SiMeCl3 adsorbed on Ru(0001), with a quarter layer of O in hcp hollows (2×2) (coverage 0.99 per nm², intact) was studied in r2SCAN+rVV10 (remark: at best metastable, as a reacted form is lower in r2SCAN+rVV10), where its net Bader charge on the adsorbate equals 0.04 e and its work function change on adsorption equals -0.62 eV.

Within r2SCAN+rVV10, vinyltrimethylsilane adsorbed on α-cristobalite SiO2(101) with 4.9 single silanols per nm² (coverage 0.61 per nm², intact) is found to have a net Bader charge on the adsorbate of 0.05 e and a vacuum level shift on adsorption of -0.21 eV.

MeSH adsorbed on bare Ir(111) (coverage 0.98 per nm², intact) was studied in r2SCAN+rVV10, where its net Bader charge on the adsorbate equals 0.24 e and its work function change on adsorption equals -1.05 eV.

Within rev-vdW-DF2, Mo(CH3)Cl3/Mo(111) (remark: some starts fell apart, so it may be short-lived) is found to have a net Bader charge on the adsorbate of -1.69 e, a work function change on adsorption (one adsorbate per 1.2 nm²) of 0.10 eV and a highest harmonic wavenumber of the adsorbate of 2928 cm-1.